Computed values

In2 Pb1 Sn1 Sr2 (P3m1) by PBE => calculated density 6.010 g/cc, ⟨d$_{NN}$⟩ 3.123 Å, lattice parameter a 4.868 Å, ⟨d⟩ from the Sn site to its 3 NNs 2.956 Å
La1 Si6 (Cmcm) by LDA => calculated density 4.044 g/cc, ⟨d$_{NN}$⟩ 2.459 Å, unit cell dimension c 11.18 Å, ⟨d⟩ from the La site to its 18 NNs 3.312 Å